Calculated properties

CSi$_{3}$ in R3m, no. 160, (11$\bar{2}$0) slab, 10.0 Å slab by GGA-PBE => electronic DOS in a window of about ±0.2 eV centered on the Fermi energy 0.302 states/eV per atom
Mg$_{3}$Cd in Pm$\bar{3}$m, no. 221, (111) slab, 5.1 Å slab by GGA-PBEsol => electronic DOS in a window of about ±0.2 eV centered on the Fermi energy 0.407 states/eV per atom